First-principles data

compound & space group & functional & result \\
\hline
Na2TiTe3O12 & C2/m & r2SCAN meta-GGA & titanium 3d occupation number per atom 1.9; centre of gravity of the occupied Ti 3d states with respect to the top of the valence band -3.24 eV; tellurium 5s occupation number per atom 0.7; centre of gravity of the occupied Te 5s states with respect to the top of the valence band -9.88 eV; tellurium 5p occupation number per atom 1.2; centre of gravity of the occupied Te 5p states with respect to the top of the valence band -5.77 eV \\
CoTaS$_4$ & Pmn2$_1$, orthorhombic & r2SCAN+rVV10 & C$_{11}$ 205 GPa; C$_{12}$ 37.5 GPa; C$_{13}$ 13.0 GPa; C$_{22}$ 139 GPa; C$_{23}$ 10.6 GPa; C$_{33}$ 39.7 GPa \\